DFT results

In the lab, unstrained ZnS (4H, P63mc) shows a band gap of 3.85 eV. Within GW (G₀W₀@PBE), 4H-ZnS (P63mc) (-4.5% biaxial strain in the (0001) plane) is found to have a calculated band gap of 3.07 eV. SnSc3Ge (Pm-3m, #221) was studied in GGA-PBEsol (remark: without LO-TO splitting), where its top optical phonon equals 402 cm-1. 2H-SnS2 (P-3m1) (-0.8% biaxial strain in the (0001) plane) was studied in PET-OMAD-S+D3(BJ) (machine-learned potential), where its volume equals 20.9 Å³/atom. In2CoMn (Fm-3m, #225) (pressurized to 3 GPa) was studied in GGA-PBE, where its net moment equals 1.10 μB/atom.